the study of a defect (r2SCAN, against HSE06's band edges) predicts that the fluorine interstitial (F_i) in GaAl3O6 [Pc, monoclinic] has an E_form (mid-gap Fermi level, growth conditions favoring the defect) of 5.08 eV and an interstitial incorporation energy of fluorine from its elemental phase, with the Fermi level at the centre of the band gap of 2.13 eV.
r2SCAN+rVV10 predicts that BaAuC6 [R3m, rhombohedral] has a crystal density of 5.85 g/cm^3, an energy relative to the most stable decomposition products of 9 meV atom⁻¹, a cohesive energy E_c of 6.75 eV per atom and a N(E_F) of 0.22 per eV per atom.
r2SCAN+rVV10 gives Ba3(O2)4 [Cmmm, orthorhombic] a mean atomic volume of 17 Å3/atom.
DD-r2SCANH with spin-orbit coupling gives NaGaTe2 [I4/mcm, tetragonal] a DD-r2SCANH minimum direct gap minus fundamental gap of 0.27 eV.